When wurtzite aluminum monophosphide is calculated with DFT (LDA), the mean electron mass is 0.31 electron masses. We ran DFT (LDA) on Ca6SO2I6 (P-31m) and found that its mean electron mass is 0.75 electron masses. When C6H14N4O6 (P2_1/c) (+4.5% isotropic strain within the (100) plane) is calculated with rVV10 (remark: doubtful), the mean electron mass is 7.30 electron masses. When GaB3N4 (Imm2) (pressure: 8 GPa) is calculated with rev-vdW-DF2, the mean electron mass is 0.36 electron masses. When ScLiO2 (P63/mmc) is calculated with DFT-r2SCAN, the mean electron mass is 0.59 electron masses. When RbAlSe2O8 (P-3m1) (at 8 GPa) is calculated with PBEsol+D3, the mean electron mass is 0.49 electron masses. We ran DFT-PBEsol on RhLiCs2F6 (P-3m1) (+2% strain along [11-20], no Poisson relaxation) (remark: doubtful) and found that its mean electron mass is 7.23 electron masses. When Au2KP (I-42d) (ε_biax = +1.5% in the (001) plane, all other strains zero) is calculated with DFT-PBEsol (remark: doubtful), the mean electron mass is 0.11 electron masses.